First-principles data

PBEsol ΔSCF on r²SCAN+rVV10 geometries predicts that a B atom (bonded to 4 H and B) of intact adsorbed B2H6 on clean W(110) surface (surface coverage 0.88 nm⁻²) (remark: not checked against measurements; partly dissociated, with a bond stretched by over 18%; at best metastable, as a reacted form is lower) has a chemical shift of the boron 1s binding energy relative to B with 4 H and one B as neighbours in B$_2$H$_6$ vapour after adding the work function of the surface without adsorbate of -3.19 eV.
r²SCAN+rVV10 predicts that AlMe2Cl adsorbed on amorphous SiO2 with 2.1 OSiMe3 and 2.1 OH per nm² (coverage 0.69 per nm², intact) (remark: distant slab atoms move, so it may depend on the cell's size; one small patch, and a learned potential made the glass; the surface is metastable, as it has a lower form) has a length of the shortest adsorbate-to-surface Al-O bond of 1.95 Å, a largest Δd(Al-Cl) on adsorption of 0.073 Å and a largest Δd(Al-C) on adsorption of 0.019 Å.
RPBE on r²SCAN geometries gives one impact of a neutral 15 eV Ar atom on fluorinated monoclinic HfO$_2$($\bar{1}$11) surface with 18.3 F atoms per nm² (incident along the normal, on a line that passes 1.14 Å from F 1.0 Å above the top and 1.30 Å from Hf 0.5 Å below the top, slab at 0 K) (remark: not checked against measurements; one trajectory, not a mean; too near zero to tell its sign) an energy of the relaxed post-impact slab and all outgoing species at rest, relative to the initial slab plus the isolated projectile of -0.17 eV.
B2GP-PLYP-D3(BJ)//ωB97X-D3(BJ) gives Au(PF$_3$)(g) + e⁻ → Au(g) + PF$_3$⁻(g) (remark: not checked against measurements) a thermochemical reaction threshold ΔE(0 K) of 1.13 eV.
r²SCAN predicts that Si-terminated C11b WSi2(001) with a flat, clean surface (cut with its top layer 1.29 Å above the next (W) layer, primitive surface cell) has a top interlayer relaxation Δd$_{12}$ (negative = contraction) of -3.5 %.
LDA predicts that (Ga, Li) co-doped anatase TiO$_2$ (1 Ga_Ti + 1 Li_i in 16 f.u.) (most stable arrangement identified, C2 cell fully relaxed at 0 GPa, ideal anatase axis convention with a ≤ b) (remark: the same calculation in r2SCAN+rVV10 missed its lab check) has a soft-mode frequency (E ∥ a) of 244 cm-1, a soft-mode frequency along the b axis of 244 cm-1, a wavenumber of the soft transverse optical phonon polarised along c of 333 cm-1, a relative contribution of the soft mode to the lattice dielectric constant along a of 0.28, a relative weight of the soft mode in the phonon part of the permittivity (E ∥ b) of 0.28 and a soft-mode share of the c-axis lattice permittivity of 0.19.
HSE06 on r²SCAN geometries gives an O atom (bonded to 2 Ga and 1 Zn; 2.73 Å from the defect) at interstitial H (charge -1; as H on metal; nearest metals Ga at 1.5 Å, Ga at 2.5 Å, Ga at 2.6 Å, Zn at 3.2 Å and Ga at 3.4 Å) in a-InGaZnO$_4$ at a low density of 5.53 g/cm³ (remark: such values missed their lab check; a learned potential made the glass; usually not the lowest form at this charge; includes a lasting rearrangement of the glass) a C_Q (e²qQ/h) of ¹⁷O of 5.46 MHz.
r²SCAN+rVV10 on rescaled rev-vdW-DF2 geometries gives inward hopping of O atoms at the NiAl(110) surface with Al/Ni termination (most weakly bound O adatom at a coverage of 10.0 atoms/nm² (7 per cell), the rest remaining adsorbed, from its most stable surface site to its most stable subsurface site within 2.15 Å of the surface) (remark: not checked against measurements; the saddle leads to a state with another adatom moved) an overall energy barrier without zero-point correction of 1.90 eV.
transition-state theory on optB88-vdW//r²SCAN+rVV10 gives the reaction Si-H* + Si3H8 → Si-SiH(SiH3)2* + H2 on H/Si(100)-(2×1) at one H per dimer atom (lateral cell area 1.18 nm², under 10 Pa of gas) (remark: r2SCAN+rVV10 missed its lab check on sticking probabilities; with estimated vibrations) a log10(k/s⁻¹) from the adsorbed state at 250 °C of -8.4.
r²SCAN gives a free-standing (100) nanofilm (thickness 0.45 nm) of rhodium aluminide (RhAl) [Pm$\bar{3}$m, no. 221] (3-layer slab, Al-terminated on both sides) (remark: the relaxation wasn't fully converged; magnetic here, unlike the bulk, perhaps spuriously; functionals differ widely on its moments) an electronic density of states at the Fermi energy, N(E$_F$) of 0.514 states/(eV atom).
r²SCAN+rVV10 predicts that the band of the O-H stretch of OH bonded to Ge (4 modes per cell) at the reacting site before the step O-H* + SiMe3(NMe2) → O-SiMe3* + HNMe2 on Ge(100)-(2×1) with coadsorbed OH and H (one pair per dimer, all OH along one edge of the dimer row) (lateral cell size 1.3 nm²) has a minimum harmonic wavenumber among the band's modes of 3754 cm-1 and a harmonic wavenumber of the highest mode in the band of 3763 cm-1.
r²SCAN predicts that V_O near the a-Al$_2$O$_3$/a-In$_3$GaZn$_2$O$_8$ interface (at a depth of 2.6 Å in amorphous In$_3$GaZn$_2$O$_8$ from interface 1, with 3 In and 1 Zn nearest neighbors) (remark: one site in one model; one charge is only metastable; the glass itself may hold the carrier; the defect moves or rebonds away from this site; not converged with the cell's size; a lower structure may be missing; the same calculation in HSE06 missed its lab check) has a (+2/+1) charge transition level above the a-In$_3$GaZn$_2$O$_8$ VBM of 1.26 eV.
B2GP-PLYP-D3(BJ)//ωB97X-D3(BJ) gives the gas-phase dissociative electron attachment e⁻ + MgHEt → MgH⁻ + C2H5 (remark: not checked against measurements) a thermochemical reaction threshold ΔE(0 K) of 1.64 eV.
HSE06-D3(BJ)//r²SCAN+rVV10 gives the reaction Ru(chd)(CO)3 → Ru(chd)(CO)2* + CO (Ru(chd)(CO)3 = tricarbonyl(1,3-cyclohexadiene)ruthenium) at a full inhibitor layer of butanal (bound by butanal → C4H8O*; 0.9 per nm²) on amorphous Si$_3$N$_4$ with surface densities of 4.3 NH$_2$ and 4.3 NH per nm² (lateral cell area: 1.16 nm²) (remark: not checked against measurements; its edge-sharing tetrahedra may be unusually reactive; one patch of a glass that a learned potential made; the slab has a lower form) a ΔE$_r$ for forming the adsorbed products from the non-interacting reactants of 0.05 eV and an overall reaction energy, separated reactants to separated products of 0.30 eV.
RPBE//rev-vdW-DF2 gives the reaction Ti(CH3)CpCl2* + H* → TiCpCl2* + CH4* on Al-terminated γ-TiAl(110) (remark: the barrier may be far too high, as the path may not begin at the reactant's lowest pose) an activation energy E$_a$ (reference: reactants adsorbed separately) of 1.25 eV.
TASK predicts that the Si-for-C substitution in the near-interface region of SiO$_2$ on polar-oriented 4H-SiC (1.1 Å beneath the SiO$_2$-covered (0001) Si face of 4H-SiC, interface 1, site coordinated to 4 Si) (remark: one site in one model; one charge is only metastable; the same calculation in HSE06 missed its lab check) has a thermodynamic transition level ε(+2/+1) relative to the 4H-SiC valence band maximum of -0.68 eV and a thermodynamic transition level ε(+1/0) relative to the 4H-SiC valence band maximum of -0.06 eV.
r²SCAN+rVV10 predicts that tetragonal (P42/nmc) HfO2 with La on 6.25% of the cation sites and Mo on 3.12% of the cation sites (stress-free, one quasi-random Hf29La2MoO64 cell) (remark: the tetragonal cell is distorted, and is tetragonal only on average) has a mean Bader net atomic charge on lanthanum of 2.15 e, a mean Bader net atomic charge on hafnium of 2.74 e, a mean Bader net atomic charge on molybdenum of 2.84 e and a mean Bader net atomic charge on oxygen of -1.35 e.
r²SCAN predicts that an O atom (bonded to 1 In, 1 Ga and 1 Zn; 3.80 Å from the defect) at interstitial H (charge -1; as a hydroxyl; nearest metals Ga at 2.4 Å, In at 2.6 Å, In at 2.6 Å, In at 2.6 Å and In at 2.9 Å) in amorphous In-Ga-Zn oxide (In:Ga:Zn = 2:2:1) (remark: such values missed their lab check; a learned potential made the glass; it may ionize in a larger cell; metals trap two of the electrons, and in HSE06 such forms are almost never as stable as charge +1) has a C_Q (e²qQ/h) of ¹⁷O of 5.97 MHz and an EFG asymmetry parameter η of 0.28.
LDA predicts that wurtzite AlN alloyed with Sc at 8.33% of the cation sites (single-domain, fully relaxed Al$_{44}$Sc$_4$N$_{48}$ supercell, one special quasi-random structure) has a piezoelectric stress constant e33 of 1.90 C/m², a piezoelectric stress constant e31 of -0.71 C/m², a piezoelectric stress constant e15 of -0.34 C/m² and a thin-film piezoelectric stress constant e31,f (clamped) of -1.45 C/m².
ωB97M(2)//PBE0-D3(BJ) predicts that the gas-phase reaction Ru(iPr-fmd)2 → Ru(iPr-fmd) + iPr-fmd (iPr-fmd: N,N'-diisopropylformamidinato) (remark: not checked against measurements; a ground state's spin is unsure) has a BDE_298 of 456.6 kJ mol⁻¹.
scalar-relativistic r²SCAN gives an isolated pair of neutral Sb and Os atoms (lowest electronic state found) an energy of the next electron configuration found above the lowest at 0.4 Å separation of 0.56 eV, an energy of the next electron configuration found above the lowest at 0.45 Å separation of 0.73 eV, an energy of the next electron configuration found above the lowest at 0.5 Å separation of 0.83 eV, an energy of the next electron configuration found above the lowest at 0.9 Å separation of 0.76 eV, an energy of the next electron configuration found above the lowest at 1 Å separation of 0.36 eV and an energy of the next electron configuration found above the lowest at 1.1 Å separation of 0.59 eV.
r²SCAN+rVV10 gives the reaction La-O + NH3 → La-NH2 + H-O of one molecule with one La-O bond in amorphous LaAlO3 (at one 2.28 Å bond picked for a low transition state, with the attacked La bonded to 6 O, and the leaving O to 3 La at angles of 103° and 114° to the bond) (remark: barely checked against measurements; a learned potential made the glass; other bonds change too; probably about 0.2 eV too low, to judge by coupled cluster on molecules; the search is unsure in glasses with a metal; the attacked bond doesn't fully break) a transition state energy E$_{TS}$ (referenced to the free gas and pristine glass) of -0.37 eV and an E$_a$ (from the molecule's lowest state next to the bond) of 0.54 eV.
PBE0-D3(BJ)//ωB97X-D3(BJ) predicts that the SiBr + Cl⁺ + 2e⁻ channel in the electron ionization of gas-phase SiClBr (remark: not checked against measurements) has a thermochemical reaction threshold ΔE(0 K) of 17.32 eV.
rev-vdW-DF2//r²SCAN+rVV10 gives MoCl5 adsorbed on a full inhibitor layer of pyridine (bound by pyridine → pyridine*; 2.5 per nm²) on clean Ru(0001) surface (lateral cell area: 1.57 nm²) (remark: not checked against measurements) a molecular E$_{ads}$, negative for exothermic adsorption of -1.60 eV.
PBEsol predicts that interstitial Mg in HfZrO4 [Pc] (an ordered alloy, in the lowest form on its migration path) (remark: a rival form or path lies close; not checked against measurements) has a V$_{rel}$ (q = +2, E$_F$ = VBM) of 13.9 Å³ and a defect relaxation volume in charge state +2 at E$_F$ = E$_{CBM}$ of 18.3 Å³.
DD-RSH-CAM gives phosphorus substituting for boron in boron nitride (BN) [F$\bar{4}$3m, no. 216] (remark: a charge may not be stable) a zero-phonon line for hole capture in charge state +1 of 4.82 eV, a relaxation energy for hole capture in charge state +1 of 1.50 eV, a ⟨ħω⟩ (h⁺ capture, initial q = +1) of 103 meV, a lower bound on the electron–phonon coupling strength (Huang–Rhys S) for hole capture at defect charge +1 of 14.5, a classical barrier for nonradiative hole capture in charge state +1 of 1.85 eV and a peak emission energy E$_{em}$ for hole capture at charge +1 (if radiative) of 3.32 eV.
r²SCAN + harmonic transition-state theory gives a Si dangling bond (backed by three Si) near the interface of HfO2/SiO2 on Si(001) (0.4 Å into the Si from interface 1, the upper (001) face of Si against SiO2, total charge +1, reaction: Si-H → bare Si + H in a nearby bond) (remark: one path at one site in one model; the products have a lower arrangement; only H's modes are counted; no tunnelling; the same calculation in HSE06 missed its lab check) a k$_r$,H/k$_r$,D at 125 °C of 2.0 and a k$_r$,H/k$_r$,D at 400 °C of 1.6.
PBEsol predicts that the Ruddlesden-Popper form of Sr$_4$Ti$_3$O$_{10}$ (stress-free, space group Cmce, the ideal Ruddlesden-Popper cell's axes a ≤ b) (remark: not checked against measurements) has an average bond angle at anions shared by neighboring octahedra of 176.5 deg.
r²SCAN+rVV10 predicts that rocksalt MgO ((001) film coherently strained to VN, space group I4/mmm, pseudocubic axes with a ≤ b) (remark: this method missed its lab check; r2SCAN+rVV10 missed a lab check of how strain shifts anatase's soft mode) has a soft-mode frequency (E ∥ a) of 485 cm-1, a soft-mode frequency along the b axis of 485 cm-1, a wavenumber of the soft transverse optical phonon polarised along c of 356 cm-1, a relative contribution of the soft mode to the lattice dielectric constant along a of 1, a relative weight of the soft mode in the phonon part of the permittivity (E ∥ b) of 1 and a soft-mode share of the c-axis lattice permittivity of 1.
PBEsol gives an uncharged 180° domain wall in an NbOI2-type monolayer of NbOCl2 (started between two pairs of chains, two walls per 2 cells) (remark: not checked against measurements; the wall may be at a saddle, and functionals differ widely) a domain wall formation energy (< 0 when stripe domains are lower in energy) of 0.33 meV/Å and a maximum polar displacement within a domain as a fraction of the single-domain value of 0.99.
r²SCAN ΔSCF on r²SCAN+rVV10 geometries predicts that an N atom (bonded to 3 Si of the surface) of adsorbed atomic N on clean Si-Co-Si trilayer-terminated CoSi$_2$(111) (surface coverage 0.91 nm⁻²) (remark: its lab check passed, but had no case like this; a bond of the surface opens) has a N 1s core-electron binding energy (CEBE) from E$_F$ on a scale anchored to one measured line of 396.52 eV.
DLPNO-CCSD(T)/CBS//B3LYP-D4 plus ωB97M-V/SMD solvation predicts that Si–O bond cleavage in SiH$_3$–OSiH$_3$ (HSQ cluster model) by HF in aqueous solution (with 3 extra explicit water molecules and 1 M etchant, via an associative route) (remark: this method missed its lab check; in ωB97M-V/SMD it lies below a neighboring minimum, so is no barrier from that side) has a ΔG(separated reactants → TS1) for Si-F formation with 2 H transfers at 25 °C of 63.1 kJ mol⁻¹ and a ΔG(TS2, 2 H transfers) vs. separated reactants at 25 °C of 60.6 kJ mol⁻¹.